Computed values

We ran RPBE ΔSCF on r2SCAN+rVV10 geometries on a C atom (bonded to 2 H and 2 C; one of 2 alike) of intact adsorbed Ru(EtCp)2 on adsorbate-free Mo(110) (adsorbed at an areal density of 0.89/nm²) (remark: its lab check passed, but had no case like this; partly dissociated, with a bond stretched by over 18%) and found that its C 1s core-level binding energy relative to E$_{F}$ (calibrated against one experimental peak) is 285.47 eV. When a C atom (in C4H10O3P; bonded to 3 H and C) of reacted BuPO3H2 (split into C4H10O3P (on Si) and H (on O)) on dried a-SiO$_{2}$ slab with a free OH coverage of 1.4 nm⁻² and strained Si exposed at the surface (adsorbed at an areal density of 0.69/nm²) is calculated with HSE06 ΔSCF on r2SCAN+rVV10 geometries (remark: its lab check passed, but had no case like this; one small patch, and a learned potential made the glass; the surface is metastable, as it has a lower form; other products may be lower), the C 1s binding energy (referenced to the vacuum level of the adsorbate-free surface, calibrated to one measured line) is 290.43 eV. We ran r2SCAN ΔSCF on r2SCAN+rVV10 geometries on a C atom (bonded to 2 H and 2 C; one of 2 alike) of intact adsorbed BuOH on adsorbate-free Cu(111) (adsorbed at an areal density of 1.14/nm²) (remark: its lab check passed, but had no case like this; the hole is probably overscreened in this small cell) and found that its C 1s core-level binding energy relative to E$_{F}$ (calibrated against one experimental peak) is 284.82 eV. We ran PBEsol ΔSCF on r2SCAN+rVV10 geometries on a C atom (in CH3Cl2Si; bonded to 3 H and Si) of reacted SiMeCl3 (split into CH3Cl2Si (on Si) and Cl (on Si)) on bare Si(100), with buckled dimers (p(2×2)) (coverage 0.85 per nm²) (remark: its lab check passed, but had no case like this; other products may be lower) and found that its C 1s binding energy (referenced to the vacuum level of the adsorbate-free surface, calibrated to one measured line) is 289.40 eV. We ran r2SCAN ΔSCF on r2SCAN+rVV10 geometries on a C atom (in C12H13Ru; bonded to H and 2 C, and to 2 Ru of the surface) of reacted (benzene)(1,3-cyclohexadiene)ruthenium (split into C12H13Ru (on Al and Ru) and H (on Ru)) on RuAl(110) (clean surface) (adsorbed at an areal density of 1.00/nm²) (remark: its lab check passed, but had no case like this; other products may be lower) and found that its C 1s core-level binding energy relative to E$_{F}$ (calibrated against one experimental peak) is 284.71 eV. We ran HSE06 ΔSCF on r2SCAN+rVV10 geometries on a C atom (in C5HF6O2; bonded to 3 F and C; C-F 1.32 to 1.38 Å, C-C 1.53 Å) of reacted hexafluoroacetylacetone (enol) (split into C5HF6O2 (on Hf) and H (on O)) on bare, unpassivated (-111) surface of the monoclinic polymorph of HfO$_{2}$ (adsorbed at an areal density of 0.76/nm²) (remark: its lab check passed, but had no case like this; other products may be lower; less sure, as electrons probably drifted into a level that the hole pulls down) and found that its C 1s binding energy (referenced to the vacuum level of the adsorbate-free surface, calibrated to one measured line) is 298.47 eV. We ran r2SCAN ΔSCF on r2SCAN+rVV10 geometries on a C atom (bonded to 3 H and Si; one of 2 alike) of intact adsorbed SiMe2Cl2 on Ru(0001) slab with an ordered (2×2) overlayer of O adatoms in threefold hcp positions (¼ monolayer) (adsorbed at an areal density of 0.99/nm²) (remark: its lab check passed, but had no case like this; at best metastable, as a reacted form is lower) and found that its C 1s core-level binding energy relative to E$_{F}$ (calibrated against one experimental peak) is 284.40 eV. We ran PBEsol ΔSCF on r2SCAN+rVV10 geometries on a C atom (bonded to O and Ru, and to 3 W of the surface; one of 3 alike) of intact adsorbed tricarbonyl(2,3-dimethylbutadiene)ruthenium on adsorbate-free W(110) (adsorbed at an areal density of 0.88/nm²) (remark: its lab check passed, but had no case like this; at best metastable, as a reacted form is lower) and found that its C 1s core-level binding energy relative to E$_{F}$ (calibrated against one experimental peak) is 285.01 eV. We ran r2SCAN ΔSCF on r2SCAN+rVV10 geometries on a C atom (in C2H5Ga; bonded to 2 H, C and Ga) of reacted GaEt3 (split into C2H5Ga (on Rh) and 2 × C2H5 (on Rh)) on adsorbate-free Rh(111) (adsorbed at an areal density of 1.01/nm²) (remark: its lab check passed, but had no case like this; other products may be lower) and found that its C 1s core-level binding energy relative to E$_{F}$ (calibrated against one experimental peak) is 283.89 eV. When a C atom (in C3H9Si; bonded to 3 H and Si; one of 3 alike) of reacted SiMe3Cl (split into C3H9Si (on Ge) and Cl (on Si)) on bare Si0.5Ge0.5(100), with buckled dimers (p(2×2)) (coverage 0.82 per nm²) is calculated with r2SCAN ΔSCF on r2SCAN+rVV10 geometries (remark: its lab check passed, but had no case like this; one random arrangement of the alloy; other products may be lower), the C 1s binding energy (referenced to the vacuum level of the adsorbate-free surface, calibrated to one measured line) is 288.96 eV. We ran r2SCAN ΔSCF on r2SCAN+rVV10 geometries on a C atom (bonded to 3 H and Si; one of 2 alike) of intact adsorbed SiMe2(NMe2)2 on bare NiAl(110) (coverage 1.08 per nm²) (remark: its lab check passed, but had no case like this; the hole is probably overscreened in this small cell) and found that its C 1s core-level binding energy relative to E$_{F}$ (calibrated against one experimental peak) is 284.99 eV. When a C atom (bonded to 3 H and O) of intact adsorbed MeOH on surface-hydroxylated m-ZrO$_{2}$(-111) (4.5 OH_br/nm²) (adsorbed at an areal density of 0.75/nm²) is calculated with HSE06 ΔSCF on r2SCAN+rVV10 geometries (remark: its lab check passed, but had no case like this; a bond of the surface opens), the C 1s binding energy (referenced to the vacuum level of the adsorbate-free surface, calibrated to one measured line) is 291.29 eV. We ran PBEsol ΔSCF on HSE06 geometries on the mean line of the regular C atoms inside the diamond in a stack of SiO2 on diamond(111) (remark: one small model of the interface) and found that its core-level C 1s binding energy (from the valence band maximum of diamond, calibrated to one measured line) is 285.15 eV. When a C atom (bonded to 3 H and C) of intact adsorbed EtSH on Ir(111), with a quarter layer of O in fcc hollows (2×2) (coverage 0.98 per nm²) is calculated with PBEsol ΔSCF on r2SCAN+rVV10 geometries (remark: its lab check passed, but had no case like this; the hole is probably overscreened in this small cell), the C 1s core-level binding energy relative to E$_{F}$ (calibrated against one experimental peak) is 285.16 eV. We ran HSE06 ΔSCF on r2SCAN+rVV10 geometries on a C atom (in C5HF6O2, which has no bond to the surface; bonded to 3 F and C; one of 2 alike) of reacted hexafluoroacetylacetone (enol) (split into C5HF6O2 (with no bond to the surface) and H (on O)) on hydroxyl-terminated α-Al$_{2}$O$_{3}$(0001) at a bridging OH coverage of 15.3 nm⁻² (adsorbed at an areal density of 0.73/nm²) (remark: its lab check passed, but had no case like this; other products may be lower) and found that its C 1s binding energy (referenced to the vacuum level of the adsorbate-free surface, calibrated to one measured line) is 296.78 eV. When a C atom (bonded to 3 H and F) of gaseous fluoromethane (CH3F) (gas phase, single molecule) is calculated with RPBE ΔSCF on r2SCAN+rVV10 geometries, the C 1s core-electron binding energy (CEBE) relative to vacuum after calibration to a single measured line is 293.50 eV and the shift in C 1s core ionisation energy relative to carbon attached to 4 H in CH$_{4}$ gas is 2.66 eV. When a C atom (bonded to 2 H and 2 C) of gaseous (2,4-dimethylpentadienyl)(ethylcyclopentadienyl)ruthenium (Ru(EtCp)(dmpd)) (gas phase, single molecule) is calculated with PBEsol ΔSCF on r2SCAN+rVV10 geometries (remark: its lab check passed, but lacked some of these elements), the C 1s core-electron binding energy (CEBE) relative to vacuum after calibration to a single measured line is 290.55 eV and the shift in C 1s core ionisation energy relative to carbon attached to 4 H in CH$_{4}$ gas is -0.29 eV. We ran r2SCAN ΔSCF on r2SCAN+rVV10 geometries on a C atom (bonded to 3 H and N; one of 4 alike) of intact adsorbed SiH2(NMe2)2 on bare CoSi2(111), ending in a Si-Co-Si trilayer (coverage 0.91 per nm²) (remark: its lab check passed, but had no case like this; partly dissociated, with a bond stretched by over 18%) and found that its C 1s core-level binding energy relative to E$_{F}$ (calibrated against one experimental peak) is 285.25 eV. We ran RPBE ΔSCF on r2SCAN+rVV10 geometries on a C atom (bonded to H and 2 N) of intact adsorbed imidazole on TiN(100) (clean surface) (adsorbed at an areal density of 0.86/nm²) (remark: its lab check passed, but had no case like this; the hole is probably overscreened in this small cell) and found that its C 1s core-level binding energy relative to E$_{F}$ (calibrated against one experimental peak) is 286.59 eV. When a C atom (bonded to H, C and 2 Co) of intact adsorbed dicobalt hexacarbonyl tert-butylacetylene on bare non-crystalline InGaZnO$_{4}$ (adsorbed at an areal density of 0.86/nm²) is calculated with HSE06 ΔSCF on r2SCAN+rVV10 geometries (remark: its lab check passed, but had no case like this; one small patch, and a learned potential made the glass), the C 1s binding energy (referenced to the vacuum level of the adsorbate-free surface, calibrated to one measured line) is 290.00 eV. When a C atom (bonded to H, 2 C and Mg; one of 6 alike) of intact adsorbed MgCp2 on a-Si$_{3}$N$_{4}$ with 4.3 NH$_{2}$/nm² and 4.3 NH/nm² (adsorbed at an areal density of 0.86/nm²) is calculated with HSE06 ΔSCF on r2SCAN+rVV10 geometries (remark: its lab check passed, but had no case like this; one small patch, and a learned potential made the glass; the surface is metastable, as it has a lower form; partly dissociated, with a bond stretched by over 18%), the C 1s binding energy (referenced to the vacuum level of the adsorbate-free surface, calibrated to one measured line) is 287.64 eV. When a C atom (in CH3; bonded to 3 H, and to Si of the surface) of reacted AlMe2(OiPr) (split into C4H10AlO (on Ni and Si) and CH3 (on Si)) on bare NiSi (010) substrate (Pnma axes, b < a, c) (adsorbed at an areal density of 0.44/nm²) is calculated with PBEsol ΔSCF on r2SCAN+rVV10 geometries (remark: its lab check passed, but had no case like this; the thin slab distorts; the surface is metastable, as it has a lower form; other products may be lower), the C 1s core-level binding energy relative to E$_{F}$ (calibrated against one experimental peak) is 283.66 eV. We ran r2SCAN ΔSCF on r2SCAN+rVV10 geometries on a C atom (bonded to 3 H and C; C-C 1.53 Å) of gaseous 2,2,6,6-tetramethyl-3,5-heptanedione (enol) (Hthd) (gas phase, single molecule) and found that its C 1s core-electron binding energy (CEBE) relative to vacuum after calibration to a single measured line is 290.15 eV, its shift in C 1s core ionisation energy relative to carbon attached to 4 H in CH$_{4}$ gas is -0.69 eV, its initial-state C 1s chemical shift referenced to C bonded to 4 H atoms in the free CH$_{4}$ molecule is 0.13 eV and its screening term in ΔE$_{B}$(C 1s) relative to C bound to 4 H in CH$_{4}$(g) is -0.82 eV. When a C atom (bonded to 2 C; one of 2 alike) of gaseous 2-butyne (gas phase, single molecule) is calculated with PBEsol ΔSCF on r2SCAN+rVV10 geometries, the C 1s core-electron binding energy (CEBE) relative to vacuum after calibration to a single measured line is 290.21 eV and the shift in C 1s core ionisation energy relative to carbon attached to 4 H in CH$_{4}$ gas is -0.63 eV.